DFT results

| Formula | Symmetry | Method | Remark | Result |
|---|---|---|---|---|
| Ca3Cu2Zn2As4 | P-3m1, No. 164 | r²SCAN with spin–orbit coupling | The undoped crystal's own electrons and holes change the coefficient by 10 μV/K or more up to 10¹⁸ per cm³ at 300 K, up to 10¹⁹ at 600 K and up to 10²⁰ at 900 K, and the second set's often at heavier doping and lower temperature too. Those values hang on the gap, and on giving electrons and holes the same relaxation time. r2SCAN usually makes a gap too narrow. HSE06 gives these bands a gap of 0.61 eV | intrinsic Seebeck coefficient at 300 K with DOS scattering 4 uV/K |
| amorphous Si0.77La0.23O0.563N0.881 | - | r²SCAN+U with HSE06's shift | a learned potential made the glass | calculated band gap energy by the Tauc method 4.423 eV; RI at 633 nm 1.979 |